According to r2SCAN ΔSCF on r2SCAN+rVV10 geometries, a surface Ge atom (bonded to 3 Ge, and to O of the adsorbate; 0.7 Å below the adsorbate-free surface's top heavy atom) beside intact adsorbed EtCOOH on bare Ge(100) in the p(2×2) buckled-dimer reconstruction (at a coverage of 0.78/nm²) (remark: a 3p hole stands in for the 3d one) has a Ge 3d5/2 binding energy (referenced to the vacuum level of the adsorbate-free surface, calibrated to one measured line) of 34.33 eV, a binding energy offset of the germanium 3d5/2 photoemission peak from the substrate's own peak of 0.53 eV, an initial-state term of ΔEB(Ge 3d5/2) relative to the substrate line of 0.34 eV and a final-state term of ΔEB(Ge 3d5/2) relative to the substrate peak of 0.19 eV.